{"compound": "a free-standing (110) film of 10 cation layers cut from zinc blende (F-43m) AlN", "system": "indexed on a 4.4 × 4.4 × 4.4 Å cell, 2×2 cell, with 5 H2O taken up on each face per 54 Å² cell", "method": "r²SCAN+rVV10", "remark": "not checked against measurements; sensitive to the arrangement of H; the k-mesh can miss a band edge", "ionisation potential averaged over the two faces [eV]": 5.95, "mean electron affinity of the two faces [eV]": 2.45, "calculated Eg (counting any surface states) [eV]": 3.50}
{"compound": "gas-phase reaction MoCl5 + cyclo[OSiH2OSiH2OSiH2] → Mo(OSiH2OSiH2OSiH2Cl)Cl4", "system": "second reactant: a molecular model of a siloxane ring of three Si; surface modeled: silica", "method": "r²SCAN-D4//ωB97X-D3(BJ)", "remark": "not checked against measurements; the new group bends back onto the metal, which a surface may not allow; the bond is only partly broken in the product", "ΔHr(T = 298 K) [kJ mol⁻¹]": -42.6}
{"compound": "an isolated pair of neutral Cr and Hg atoms", "system": "lowest electronic state found, relative to the separate atoms", "method": "scalar-relativistic Hartree-Fock", "remark": "not checked against measurements", "potential energy of interaction with the atoms 1.3 Å apart [eV]": 54.95, "potential energy of interaction with the atoms 1.4 Å apart [eV]": 37.87, "potential energy of interaction with the atoms 1.5 Å apart [eV]": 26.45, "potential energy of interaction with the atoms 1.6 Å apart [eV]": 18.63, "potential energy of interaction with the atoms 1.8 Å apart [eV]": 8.942, "potential energy of interaction with the atoms 2 Å apart [eV]": 4.330}
{"compound": "rhodium aluminide (RhAl)", "space_group": "Pm-3m", "system": "unsupported 0.77-nm-thick nanosheet with (111) faces, made, 9 atomic layers, both faces Al-terminated", "method": "PBEsol on rescaled r²SCAN geometries", "remark": "this method missed its lab check on elements' work functions", "WF [eV]": 4.58}
{"compound": "Na2AuSn3", "space_group": "P63/mmc", "system": "r2SCAN structure", "method": "GGA-PBEsol", "vF (Fermi-surface average) [×10⁵ m/s]": 4.91}
{"compound": "an O vacancy with added NH near the interface of amorphous Al2O3 on amorphous InGaZnO4", "system": "0.7 Å into the amorphous InGaZnO4 from interface 2", "method": "HSE", "remark": "one site in one model; a metastable level; the glass itself may hold the carrier; the passivant doesn't stay bonded at the defect; includes a wider rearrangement of the stack; this method missed its lab check", "(+2/+1) charge transition level above the VBM of amorphous InGaZnO4 [eV]": 2.17}
{"compound": "Ge:Bi (Fd-3m, [Bi] = 3.4×10²⁰ cm⁻³, 0.781% of Ge sites)", "system": "periodic array of neutral dopants, at the undoped r2SCAN lattice, no spin-orbit coupling, conduction band edge taken at L", "method": "LAK on r²SCAN geometries", "remark": "not checked against measurements; the mass is rough, as the band is strongly mixed", "Fermi velocity relative to that of the undoped band, corrected for supercell zone folding": 0.95}
{"compound": "amorphous SiO2 with one OH group to six Si (modelled as Si36O75H6)", "system": "reaction Si-OH + HF → Si-F + H2O of one molecule with one Si-OH bond, lowest found in a search over such bonds", "method": "rev-vdW-DF2 on r²SCAN+rVV10 geometries", "remark": "barely checked against measurements; the glass is a bond-switching model; probably about 0.2 eV too low, to judge by coupled cluster on molecules", "reaction barrier measured from the free molecule and the empty glass [eV]": 0.35}
{"compound": "wet-etch step in which H3PO4 in water breaks the V-O bond of the V2O5 cluster model VO(OH)2-OVO(OH)2", "system": "3 further explicit waters, etchant at 1 mol/L, a path on which the metal first binds the new group", "method": "ωB97M-V/SMD//B3LYP-D4", "remark": "this method missed its lab check; in ωB97M-V/SMD it lies below a neighboring minimum, so is no barrier from that side; includes the metal's uptake of water; the metal may hold too few waters; forms with a further bridge, which can be much lower, were left out", "free energy of the hydrogen-transfer transition state TS2 with respect to the isolated reactants at 25 °C [kJ mol⁻¹]": 34.6}
{"compound": "bare W(110)", "system": "dichlorobis(cyclopentadienyl)hafnium adsorbed on a full inhibitor layer of butanethiol (bound by BuSH → C4H9* + S* + ½ H2; 2.7 per nm²), less one molecule per cell,, 1.48 nm² cell", "method": "optB88-vdW//r²SCAN+rVV10", "remark": "not checked against measurements; the inhibitors move aside, over an unknown barrier", "ΔE_ads for the molecularly adsorbed state (negative = stable) [eV]": -1.15}
{"compound": "diamond cubic silicon", "space_group": "Fd-3m", "system": "O_i–N_Si center, charge +1, Cs symmetry, atom: the defect's N, with 4 Si as neighbours", "method": "r²SCAN", "largest eigenvalue of the on-site force-constant matrix (all other atoms held fixed) [eV/Å²]": 15.1, "on-site force constant along the intermediate principal axis (all other atoms fixed) [eV/Å²]": 9.17, "smallest eigenvalue of the on-site force-constant matrix with all other atoms held fixed [eV/Å²]": 7.51}
{"compound": "substitutional Cl at the O site in low-density amorphous InGaZnO4 (ρ = 5.24 g/cm³)", "system": "at an O site originally bonded to Ga at 1.86 Å, Ga at 1.90 Å, Zn at 2.03 Å, Zn at 2.27 Å", "method": "HSE06 (relaxed in HSE06)", "remark": "a learned potential made the glass; not checked against measurements; one site in one model; the ion has left its site, so it's more like an interstitial near a neutral vacancy; a lower form of another sort isn't counted", "(+/-) CTL below the CBM [eV]": -0.17}
{"compound": "amorphous In-Zn oxide (In:Zn = 1:1)", "system": "O atom (bonded to 2 In and 1 Zn; 3.19 Å from the defect) at interstitial H (charge -1; as a hydroxyl; nearest metals Zn at 2.5 Å, In at 2.6 Å, In at 2.7 Å, Zn at 2.8 Å and In at 2.8 Å)", "method": "r²SCAN", "remark": "such values missed their lab check; a learned potential made the glass; it may ionize in a larger cell; metals trap two of the electrons, and in HSE06 such forms are almost never as stable as charge +1; includes a lasting rearrangement of the glass", "C_Q(¹⁷O) [MHz]": 3.69, "ηQ": 0.55}
{"compound": "calcium monosilicide (CaSi)", "space_group": "Cmcm", "system": "0.2 at.% excess Si", "method": "RPBE + dilute-defect thermodynamics", "remark": "the same calculation in r2SCAN missed its lab check on diffusion in compounds", "effective activation energy for Ca vacancy-mediated diffusion along the a axis at 300 °C (formation + migration) [eV]": 1.40, "apparent activation energy of a-axis diffusion by the Ca interstitial mechanism at 300 °C, including defect formation and migration [eV]": 5.37}
{"compound": "HfO2:Al,Y (P21/c monoclinic), Al on 6.25% and Y on 6.25% of cation sites, compensating vacancies on 3.12% of O sites", "system": "stress-free, one quasi-random Hf28Al2Y2O62 cell", "method": "GGA-PBEsol", "remark": "not checked against measurements; the polar phase is strongly distorted", "relative energy (polar Pca2_1 phase = 0) [meV per formula unit]": -49.0}
{"compound": "gas-phase reaction SnCl3(NHEt) → SnCl3(NH2) + C2H4", "method": "ωB97M-V//PBE0-D3(BJ)", "remark": "not checked against measurements", "298 K reaction enthalpy [kJ mol⁻¹]": 69.3, "Gibbs free energy change of the reaction at 298 K and 1 bar [kJ mol⁻¹]": 19, "Gibbs free energy change of the reaction at 500 K and 1 bar [kJ mol⁻¹]": -16, "Gibbs free energy change of the reaction at 700 K and 1 bar [kJ mol⁻¹]": -52}
{"compound": "bare monoclinic WO3(001)", "system": "etch step HF(g) → F (on 1 W) + H (on 1 O) (HF splitting its H-F bond, starting over W and O), 1.08 nm² cell", "method": "ωB97M-V//r²SCAN+rVV10", "remark": "not checked against measurements", "adsorption energy of the reactant in the initial state, negative when bound [eV]": -0.73, "ΔE from the separated reactants to the product [eV]": -0.55}
{"compound": "gas-phase dissociative electron attachment e⁻ + AcOnBu → CH3C(O)OCH2 + nPr⁻", "system": "parent molecule: butyl acetate", "method": "PBE0-D3(BJ)//ωB97X-D3(BJ)", "remark": "not checked against measurements; a structure keeps a stray imaginary mode", "0 K thermochemical limit for the reaction [eV]": 3.78}
{"compound": "monoclinic hafnium oxide", "space_group": "P21/c", "system": "Ta_Hf, charge +1", "method": "r²SCAN", "distance between Ta and its 4th closest O neighbour [Å]": 2.07, "bond-stretching force constant k between Ta and its 4th closest O atom [eV/Å²]": 4.6, "distance between Ta and its 5th closest O neighbour [Å]": 2.08, "bond-stretching force constant k between Ta and its 5th closest O atom [eV/Å²]": 5.1, "distance between Ta and its 6th closest O neighbour [Å]": 2.18, "bond-stretching force constant k between Ta and its 6th closest O atom [eV/Å²]": 1.4}
{"compound": "α-cristobalite SiO2(101) with 4.9 single Si-OH groups per nm²", "system": "reaction B-O-H* + Hf(NMe2)4 → B-O-Hf(NMe2)3* + HNMe2 (next cycle's ligand exchange; following O-H* + BCl3 → O-BCl2* + HCl and then O-BCl2* + H2O → O-BCl(OH)* + HCl and then O-BCl(OH)* + H2O → O-B(OH)2* + HCl; the grafted B is bonded to one O of the surface), 1.63 nm² cell", "method": "ωB97M-V//r²SCAN+rVV10", "remark": "not checked against measurements", "ΔE_ads before reaction (negative if bound) [eV]": -2.05, "net reaction energy including product desorption, from separated reactants to separated products [eV]": -1.21, "energy change from the separated reactants to the separated products, at the energetically preferred site found [eV]": -1.49, "energy of the adsorbed products relative to the separated reactants, before desorption [eV]": -2.81, "product desorption energy [eV]": 1.61}
{"compound": "vapor-phase elimination of atomic O from WO2(NH2) to give WO(NH2)", "method": "PBE0-D3(BJ)//ωB97X-D3(BJ)", "remark": "not checked against measurements", "BDE(0 K) [eV]": 7.31}
{"compound": "orthorhombic Hf0.5Zr0.5O2 between W(001) electrodes", "system": "Hf atom (bonded to 5 O at 2.06 to 2.27 Å and 2 W at 3.37 to 3.47 Å; 2.0 Å into the orthorhombic Hf0.5Zr0.5O2 from the electrode's outer plane that the polarization points towards) in a stack", "method": "r²SCAN ΔSCF", "remark": "atoms' shifts narrowly missed their lab check; one small model of the interface; a final state screened by an electron from the metal, up to 1 eV under the poorly screened one; the oxide's binding energies are probably too high", "Hf 4f core-level shift relative to the free HfF4 molecule (solid BE from EF, molecular BE from E_vac) [eV]": -9.61}
{"compound": "gaseous SiEt(OMe)2⁻", "system": "singlet, anion of: ethyldimethoxosilicon", "method": "ωB97X-D3(BJ)", "ZPE correction [eV]": 4.056}
{"compound": "reaction Ta((CH3)3CN)(N(CH3)2)3(NH)* → Ta((CH3)3CN)(N(CH3)2)3* + NH* on N-terminated ε-TaN(10-11)", "method": "RPBE//rev-vdW-DF2", "remark": "the saddle has no imaginary mode on a rigid slab; the barrier may be too low, as DFT didn't follow the whole path", "activation energy from the adsorbed reactant [eV]": 0.28}